Computed values

| Compound | Symmetry | Case | Functional | Remark | Result |
|---|---|---|---|---|---|
| BSG (Si₃₀B₈O₇₂, B:Si = 4:15) | - | one Ar atom, at the bottleneck of one simulation cell, within a ring of 8 Si, 3 B and 11 O, centered 1.92 Å from the nearest atom of the unperturbed glass, shortest contact Ar···O 2.67 Å | PBE0-D3(BJ) on r²SCAN+rVV10 geometries | not checked against measurements; the glass is a bond-switching model | permeation activation energy E_P (maximum along the most favorable pathway through the glass, measured from the free gas) 0.99 eV; activation energy for diffusion, from the most stable site to the top of the easiest path through the glass 1.19 eV |
| the gas-phase dissociative ionization e⁻ + SnOCl → SnCl⁺ + O + 2 e⁻ | - | - | ωB97M-V//ωB97X-D3(BJ) | not checked against measurements | thermochemical threshold at 0 K 10.53 eV |
| amorphous InGaZnO₄ cooled from the melt at 270 K/ps | - | Ga atom (bonded to 4 O; 3.63 Å from the defect) at an O vacancy (charge +2; the missing O was bonded to 1 In and 2 Zn; nearest metals Zn at 2.6 Å, Zn at 2.7 Å, In at 3.1 Å, Zn at 3.5 Å and Ga at 3.6 Å) | r²SCAN | such values missed their lab check; a learned potential made the glass; includes a lasting rearrangement of the glass | C_Q (e²qQ/h) of ⁷¹Ga 19.0 MHz; EFG asymmetry parameter η 0.24 |
| wurtzite GaN | - | (0001) film at +3% biaxial strain, uniform polarization reversal through the layered hexagonal structure | HSE06 on r²SCAN+rVV10 geometries | not checked against measurements | activation barrier for ferroelectric switching 448.9 meV per formula unit |
| C | Fd-3m | interstitial Cu, charge +1 | PBEsol | from a small supercell, whose images affect the defect strongly; rough, as a distortion around the defect is nearly unstable | stretching force constant between copper and each of its 4 nearest carbon atoms 27.2 eV/Å²; bond-stretching force constant k between Cu and its 5th through 10th closest C atoms 11.1 eV/Å² |
| gas-phase reaction Al(EtCp)(CH3)2 → Al(cyclo[C(CH2CH2)CHCHCHCH])(CH3) + CH4 | - | - | ωB97M-V//PBE0-D3(BJ) in PySCF | not checked against measurements | Δ_rH(298 K) 61.0 kJ mol⁻¹ |
| PdCu₃ | Pm3̄m, cubic | antiphase domain boundary on (001), fault vector 1/2[110] | RPBE on r²SCAN geometries | the same calculation in r2SCAN missed its lab check | planar fault energy -34.7 mJ/m² |
| amorphous In-Ga-Zn-O (In:Ga:Zn = 1:1:2) | - | O atom (bonded to 1 Ga and 2 Zn at 1.81 to 1.93 Å), quenched, defect-free, sample ID 6 | r²SCAN with semicore states | such values missed their lab check; a learned potential made the glass | NQCC C_Q for ¹⁷O 4.35 MHz |
| In₂O₃ with an amorphous structure | - | In atom (bonded to 5 O; to 6 O without the defect; 2.07 Å from the defect) at an O vacancy (charge 0; the missing O was bonded to 4 In; nearest metals In at 1.6 Å, In at 2.1 Å, In at 2.1 Å and In at 2.7 Å) | LAK on r²SCAN geometries | such values missed their lab check, which had only other elements; a learned potential made the glass; it may ionize in a larger cell | ¹¹⁵In quadrupolar coupling constant C_Q -135 MHz |
| Be-alloyed rock-salt MgO containing 5 Be in place of Mg per 16 formula units | - | lowest-energy configuration found, zero stress, space group P1, pseudocubic axes a ≤ b ≤ c, single-domain response at 0 K and constant strain | r²SCAN+rVV10 with PBEsol's Born charges and ε∞ | this method missed its lab check; the rock-salt cell is probably only metastable; r2SCAN+rVV10 misses the rise in permittivity seen in real (Be,Mg)O films | lowest principal value of the static dielectric constant κ 8.36; intermediate principal static relative permittivity 8.65; highest principal value of the static permittivity tensor 11.4 |
| clean (110) surface of molybdenum | - | bis(cyclopentadienyl)dihydridomolybdenum adsorbed on a full inhibitor layer of aniline (bound by aniline → C6H6N* + ½ H2; 2.6 per nm²), less one molecule per cell,, surface cell area 1.54 nm² | r²SCAN+rVV10 | not checked against measurements | adsorption energy of the intact molecule, negative when bound -2.22 eV |
| the aqueous oxidation of the Si-Si bond of Si(SiH3)F2-SiH3 (a cluster model of silicon) by peracetic acid | - | 3 further explicit waters, etchant at 1 mol/L, multistep oxidation | r²SCAN-D4/SMD//B3LYP-D4 | this method missed its lab check | largest free energy barrier at 25 °C measured from the reactants or any preceding minimum 28.0 kJ mol⁻¹; common logarithm of the transition-state theory (TST) rate per bond per second in 1 molar etchant at 25 °C 7.9 |
| gas-phase ion-pair formation e⁻ + IrCp(CO)(PF3) → IrCp(PF3)⁻ + CO⁺ + e⁻ | - | - | ωB97M-V//ωB97X-D3(BJ) | not checked against measurements | thermochemical threshold at 0 K 15.37 eV |
| CH₃N(CH₃)CH₂CN(CH₃)CH₃* fragmentation step giving CH₃N(CH₃)CH₂C* + N(CH₃)₂* on a NiAl(110) slab with an Al/Ni mixed termination | - | - | rev-vdW-DF2 | - | transition-state N–C bond length for the bond being broken 2.24 Å; imaginary frequency of the transition state (magnitude, rigid slab) 68 cm^-1; transition-state net Bader charge of the adsorbate -1.36 e; zero-point energy contribution to the forward activation barrier -0.07 eV |
| amorphous SiO₂ surface bearing 4.1 OH groups per nm² | - | reaction O-H* + Ru(tmm)(CO)3 → O-Ru(CO)3(tmm·H)* (Ru(tmm)(CO)3 = tricarbonyl(trimethylenemethane)ruthenium) at a full inhibitor layer of butyltrihydroxysilane (bound by Si(nBu)(OH)3 + H* → SiC4H11O2* + H2O; 2.8 per nm²), less one molecule per cell,, surface cell area 1.45 nm² | optB88-vdW//r²SCAN+rVV10 | not checked against measurements; one patch of a glass that a learned potential made; the slab has a lower form | ΔE_TS (vs. separated reactants) 0.04 eV; E_TS − E_IS, with the adsorbed state as initial state (IS) 0.95 eV; change in transition-state energy on inhibition, inhibited minus uninhibited, most favourable site on each surface 0.14 eV; reaction energy before product desorption, relative to the separated reactants -0.91 eV |
| AlN(0001) fully covered by NH₂ and NH₃ in a 3:1 ratio, one per top Al site | - | reaction N-H* + MoOF4 → N-MoOF3* + HF, A = 1.00 nm², P = 10 Pa | transition-state theory on rev-vdW-DF2//r²SCAN+rVV10 | this method missed its lab check on sticking probabilities; an unconfirmed saddle; includes a surface proton's move; other bonds change too; the polar slab has an unscreened field; the saddle may be that of another motion; with estimated vibrations | Arrhenius activation energy for reaction from the adsorbed state (250 °C) 0.71 eV; log10 of the first-order rate constant for reaction of the adsorbed species, in s⁻¹, at 250 °C 7.8 |
| GaRhLi₂ | F4̄3m, cubic | - | PBEsol | not checked against measurements | λ 0.290; transport electron-phonon coupling constant λ_tr 0.306; logarithmic mean phonon energy, ω_log 16.7 meV |
| silicon-I | - | S on a lattice site neighboring an interstitial Ni atom, spin-polarized, total moment 0 μB at charge state +2 and 1 μB at charge state +1 | DD-r²SCAN | - | double donor level (+2/+1) above E_v 0.41 eV; double donor level (+2/+1) below E_c 0.74 eV |
| adsorbate-free Si(001)-(2×1) | - | reaction PH3(g) → PH2* + H* (dissociative adsorption; PH2 goes to the Si atom and H to the Sb atom) at the two atoms of one dimer (bare Si and bare Sb), 2.36 nm² supercell | rev-vdW-DF2//r²SCAN+rVV10 | not checked against measurements; the adsorbed state is at another site | binding energy before reaction (negative if bound) -1.07 eV |
| clean (0001) surface of cobalt | - | reaction HfCp(NMe2)3 → C11H22HfN3* + H* (by C-H scission; HfCp(NMe2)3 = (cyclopentadienyl)tris(dimethylamido)hafnium), surface cell area 0.84 nm² | rev-vdW-DF2//r²SCAN+rVV10 | r2SCAN+rVV10 missed its lab check on barriers; crowded by its periodic images | E_TS − E_IS, with the adsorbed state as initial state (IS) 0.65 eV; ΔE_TS (vs. separated reactants) -0.87 eV |
| hydroxylated monoclinic ZrO2(001), with 7.5 bridging OH per nm² | - | reaction O-H* + ZrCp(NMe2)3 → O-Zr(C5H5)(NMe2)2* + HNMe2 (first ligand exchange), 1.07 nm² cell | RPBE//r²SCAN+rVV10 | not checked against measurements | binding energy before reaction (negative if bound) 2.13 eV; reaction energy with both reactants and products at infinite separation 0.56 eV; ΔE_rxn from the separated reactants to the separated products, at the most favourable site found 0.26 eV; reaction energy ΔE, separated reactants → adsorbed products (before desorption) 1.97 eV |
| gaseous NiF | - | name: nickel monofluoride | r²SCAN-D4//ωB97X-D3(BJ) | not checked against measurements; a ground state's spin is unsure; an electronic state is unsure; not a one-electron transition, so may not be a spectrum's first strong band | vertical detachment energy (VDE) of the anion 1.75 eV |
| a single Ru adatom on Ir(111) under 3% of biaxial compression | - | - | r²SCAN+rVV10 | this method missed its lab check on metal adatoms | energy change on adsorbing an isolated atom on the surface (negative if bound) -4.710 eV |
| non-polar orthorhombic (Pbcn) HfO2 with Zr on 25% of the cation sites, with the dopants filling adjacent cation planes in turn, normal to the polar phase's c axis | - | no applied stress or strain, modeled with a Hf₂₄Zr₈O₆₄ cell | HSE06 on r²SCAN+rVV10 geometries | not checked against measurements | energy relative to the polar orthorhombic Pca2_1 phase 7.3 meV per formula unit |
| reaction 7/3 AlH3(N(CH3)3)(g) + 1/4 [CuCl]4(g) → CuAl2(s) + 1/3 AlCl3(g) + 7/3 N(CH3)3(g) + 7/2 H2(g) | - | - | optB88-vdW//rev-vdW-DF2 | this method missed its lab check, putting depositions too far uphill | reaction energy (electronic) -1.14 eV; ΔG_rxn (200 °C, each gas at 1 bar) -3.26 eV; ΔG_rxn (300 °C, each gas at 1 bar) -3.66 eV; ΔG_rxn (400 °C, each gas at 1 bar) -4.08 eV |
| amorphous Ta2O5 with 4.7 OH per nm² | - | reaction O-H* + HfCp2Me2 → O-Hf(C5H5)2Me* + CH4 (HfCp2Me2 = bis(cyclopentadienyl)dimethylhafnium), 1.27 nm² cell, gas at 10 Pa | transition-state theory on rev-vdW-DF2//r²SCAN+rVV10 | this method missed its lab check on sticking probabilities; one patch of a glass that a learned potential made; the saddle covers only part of the step; the slab has a lower form | Arrhenius activation energy for reaction from the adsorbed state (250 °C) 0.25 eV; log10 of the first-order rate constant for reaction of the adsorbed species, in s⁻¹, at 250 °C 10.1; decadic logarithm of the reverse reaction rate constant, k in s⁻¹, at 250 °C -9.0; log10 of the fraction of impinging molecules that react at 250 °C 0.0 |
| Si0.5Ge0.5(100)-(2×1), with one H on each dimer atom versus amorphous SiO2 with 4.1 OH per nm² | - | initial uptake of Ge2H6 with no inhibitor, P_prec = 10 Pa | transition-state theory on HSE06-D3(BJ)//r²SCAN+rVV10 (no better than guessing on published processes) | r2SCAN+rVV10 missed its lab check on sticking probabilities; first steps on ideal surfaces, not a film's selectivity; one patch of a glass that a learned potential made; the slab has a lower form; this approach missed its lab check on selectivity | log10 of the uptake rate on H-terminated SiGe over that on SiO2 (400 °C) -1.0; log10 of the uptake rate on H-terminated SiGe over that on SiO2 (500 °C) -0.8; log10 of the uptake rate on H-terminated SiGe over that on SiO2 (600 °C) -0.6 |
| titanium disilicide | Fddd, orthorhombic | boron trapped by the titanium vacancy | RPBE on rescaled r²SCAN geometries | not checked against measurements | log10 of the vacancy concentration per host atom required to trap 50% of the B at 100 °C -4.7; log10 of the vacancy concentration per host atom required to trap 50% of the B at 400 °C -3.0; log10 of the vacancy concentration per host atom required to trap 50% of the B at 800 °C -2.1 |
| EtOH adsorbed on bare α-Al2O3(0001) | - | coverage 0.73 per nm², intact | HSE06-D3//r²SCAN+rVV10 | - | E_slab+ads − E_slab − E_ads,free -1.76 eV |
| O-vacancy defect near the interface of an amorphous SiO₂ film on amorphous InGaZnO₄ | - | 1.6 Å into the amorphous SiO2 from interface 1, total charge +2, reaction: H in the O vacancy + H on a nearby anion → the vacancy + H2 | r²SCAN | one path at one site in one model; an end point may not be fully relaxed; may include a change elsewhere in the stack; more than one step, with one saddle converged; the path dips below its start; not checked against measurements | forward activation energy 1.03 eV |
| N–Cd pair (neutral atoms, isolated) | - | for the lowest-energy unrestricted determinant found | scalar-relativistic r²SCAN | - | expectation value of the S² operator with the atoms 1.6 Å apart 0.79; expectation value of the S² operator with the atoms 1.8 Å apart 3.77; expectation value of the S² operator with the atoms 2 Å apart 3.77; expectation value of the S² operator with the atoms 2.2 Å apart 3.78 |
| gas-phase reaction [Bi(OEt)3]2 → 2 Bi(OEt)3 | - | - | a collision-limit estimate on PBE0-D3(BJ) | not checked against measurements; at the collision or kT/h limit | log10 of the upper-bound first-order rate constant (s⁻¹) in the high-pressure limit at 300 °C 13.1 |